Calculated properties

## Sr2PI [R-3m]
HSEsol results
calculated band gap: 2.21 eV

## Lu₂TeO₆ [P4₂/mnm, no. 136]
DFT (PBE) results
calculated band gap: 2.44 eV

## AuCu₃K₃F₁₂ [C2/c, no. 15]
r2SCAN meta-GGA results
calculated band gap: 0.10 eV

## GdOF [C2/m, no. 12]
r2SCAN meta-GGA results
calculated band gap: 4.20 eV

## rock-salt LiBr [Fm3̄m, no. 225]
DD-r²SCANH with spin-orbit coupling results
calculated band gap: 7.73 eV
experiment: band gap = 7.6 eV (rock salt, mostly low-temperature values)

## AgBa₂Sb [Fm3̄m, no. 225]
HSE06 hybrid DFT results
calculated band gap: 0.48 eV

## TmLiF₄ [P4/nbm, no. 125]
r2SCAN meta-GGA results
remark: 4f levels left out
calculated band gap: 8.34 eV

## NiYLi₄Si₂ [R3̄m, no. 166]
DFT (PBE) results
calculated band gap: 0.00 eV

## RbAuF4 [I4/mcm]
DD-r²SCANH with spin-orbit coupling results
calculated band gap: 8.34 eV

## AuCuCs₂Br₆ [I4/mmm, no. 139]
HSEsol results
calculated band gap: 0.38 eV

## LuTlSe₂ [R3̄m, no. 166], start: r²SCAN
GW (G0W0@r²SCAN) results
calculated band gap: 1.89 eV

## AgIrO2 [R-3m]
HSE06 hybrid DFT results
calculated band gap: 1.60 eV

## Si₂ON₂ [Pbca, no. 61]
DFT (PBE) results
calculated band gap: 4.75 eV

## BeNaCl₃ [C2/m, no. 12]
r²SCAN0 results
calculated band gap: 8.05 eV

## GaMnCoO₄ [Imma, no. 74]
r²SCAN+U+rVV10 results
calculated band gap: 0.96 eV

## AgLa₃SiSe₇ [P6₃, no. 173]
HSE06 hybrid DFT results
calculated band gap: 2.35 eV